Computed values

1. Sb substituting for Si in plane 3 (site 3, 4 Si neighbors) at the a-Co0.50Si0.50/Si interface, sample 2: a tunnelling model on HSE06 + SOC log10(ρc [Ω·cm²]) -9.30
2. O/Ni/Ni/Co(0001) at +1.5% strain: BEEF-vdW (VASP) E_ads(O) at 1/4 ML -2.29 eV, change in surface work function upon adsorption of 1/4 ML 0.76 eV
3. O2 on 1 ML Cu/Ir(111) at an oxygen coverage of 1/4 ML: PET-MAD (a learned potential) energy barrier for O2 dissociation 0.00 eV, O2 dissociative adsorption energy E_ads -3.71 eV
4. Ga_Si at the a-Ti0.50(Si,Ge)0.50/Si0.5Ge0.5 interface (sample 3, plane 2, site 1, coordinated by 4 Si): r2SCAN (VASP, relaxed) E_seg relative to the bulk -0.381 eV, ΔSBH for electrons 0.162 eV, ΔV (doped − undoped) -3.98 Å^3
5. the insertion of SiH(OH) into H3Si-PH2: CCSD(T) at the basis limit E_bind of the complex 31.34 kJ mol⁻¹, insertion activation energy ΔE‡ 22.70 kJ mol⁻¹, ΔE of reaction -175.95 kJ mol⁻¹
6. Σ5(210) grain boundary in copper with carbon segregated to interstitial site 1: r2SCAN (VASP, on a learned potential's structure, coarse mesh) per-defect segregation energy -0.926 eV, grain boundary energy -0.0224 J/m2
7. Σ5(210) Rh GB co-doped with Si (interstitial position 1) and P (compact substitutional position): PET-MAD (a learned potential) per-defect segregation energy -1.40 eV, grain boundary energy -1.39 J/m2, volume expansion per unit boundary area 1.88 Å
8. H3Ge-NH2 bond activation by insertion of SiHF: OrbMol (a learned potential, on PBE0 structures) E_bind of the complex 96.42 kJ mol⁻¹, insertion activation energy ΔE‡ -42.77 kJ mol⁻¹, ΔE of reaction -260.10 kJ mol⁻¹
9. atomic oxygen on the Re monolayer supported on Os(0001): r2SCAN (our DFT code, free layers: 2, k points: 12, layers: 4) E_ads(O) at 1/4 ML -3.70 eV, differential E_ad of O (θ from 1/4 to 1/2 ML) -3.59 eV, oxygen adsorption energy for the coverage step from 1/2 to 1 ML -3.33 eV, wavenumber of the perpendicular mode of adsorbed O at 1/4 ML 542 cm-1
10. Rh Σ9(221) GB with Cl and Si interstitials at sites 1 and 2, respectively: LDA (Quantum ESPRESSO, on a learned potential's structure) per-defect segregation energy -1.39 eV
11. oxygen adlayer on a Sc(0001) slab strained by -2%: r2SCAN (VASP, free layers: 2, k points: 12, layers: 6) E_ads(O) at 1/4 ML -6.64 eV, change in surface work function upon adsorption of 1/4 ML -0.10 eV, wavenumber of the perpendicular mode of adsorbed O at 1/4 ML 314 cm-1
12. oxygen adsorbed on Ag(111) after dosing 1000 L O2 at 250 K: the mean of r2SCAN and BEEF-vdW (remark: a saddle wasn't confirmed) E_ads of the last O atoms -0.35 eV, ⟨E_ads(O)⟩ -0.422 eV